Ba4Zn6TlGaSn8 (space group No. 121) by DFT-PBEsol → volume per atom 25.7 Å³ per atom
TaWS2Se2 (space group No. 164) by rVV10 → volume per atom 20.7 Å³ per atom